Simulation summary

1. HfZr2C2 (No. 71): SevenNet-0 (machine-learned potential) formation enthalpy -0.7 eV per atom
2. MgIrRuFeC (No. 47): DFT-LDA (remark: not the ground state; doubtful) formation enthalpy 0.0 eV per atom
3. Sr2IrCd2 (No. 12): GGA-PBEsol formation enthalpy -0.2 eV per atom
4. TiCrMo2C2N2 (No. 164): GGA-PBEsol formation enthalpy -0.5 eV per atom
5. CaNi2O3 (No. 71): r²SCAN formation enthalpy -1.8 eV per atom
6. half-Heusler ZrPdPb: r²SCAN formation enthalpy -0.6 eV per atom
7. ZrHfMoN3 (No. 107): SCAN (remark: doubtful: it includes the strain energy of another functional's geometry) formation enthalpy -1.4 eV per atom
8. Sn2S2TeSe (No. 26): SCAN+rVV10 (remark: doubtful: it includes the strain energy of another functional's geometry) formation enthalpy -0.3 eV per atom
9. SrAg2GeS3Se (No. 3): PBEsol+D3 (remark: doubtful: it includes the strain energy of another functional's geometry) formation enthalpy -0.9 eV per atom
10. Ca2Hf7O16 (R-3): r²SCAN formation enthalpy -3.9 eV per atom
11. LiTaPtZn (No. 216): N12 formation enthalpy -0.4 eV per atom
12. LiTiIrSn (No. 216): HSE formation enthalpy -0.8 eV per atom